GGA-PBE run on Ag2InSn (space group P2/m), 1 + 1 superlattice (remark: doubtful: it includes the strain energy of another functional's geometry) finished: formation energy = 0.07 eV per atom
GGA-PBEsol run on CoTe2, sheet finished: density of states within about 0.2 eV of the Fermi level = 0.702 states/eV per atom
r²SCAN run on Zr2TaTiSi4 (space group #6), superlattice period 1 + 1 (remark: doubtful: it includes the strain energy of another functional's geometry) finished: formation energy = -0.79 eV per atom
GGA-PBE run on SnSb2Te4, sheet, two layers, parallel, Te over a deeper Te finished: electron affinity = 4.31 eV
rev-vdW-DF2 run on Ga2TeSe, sheet finished: theoretical band gap = 1.16 eV
PET-MAD-S 1.6 (machine-learned potential) run on LiTaNCl (space group P-6m2) finished: bulk modulus = 76 GPa
SevenNet-l3i5 (machine-learned potential) run on Co2Zn2O2TeSe (space group #156), superlattice period 1 + 1 finished: bulk modulus = 77 GPa
MACE-MPA-0 (machine-learned potential) run on CoNiSSe (space group P3m1), 1 + 1 superlattice finished: volume = 14.2 Å³ per atom
GGA-PBE run on TiGaAl2Sb2As2 (space group #115), superlattice period 2 + 2 finished: magnetic moment = 0.12 μB per atom
LDA run on GeSb2Se4, sheet (remark: doubtful) finished: electron affinity = 5.68 eV
MACE-MPA-0 (machine-learned potential) run on InGaNAs (space group #25) (remark: doubtful: it relaxed to a cell whose proportions differ from the given one's by over 8%) finished: volume = 19.0 Å³ per atom
GGA-PBEsol run on InGa3As2P2 (space group #6) finished: volume = 22.6 Å³ per atom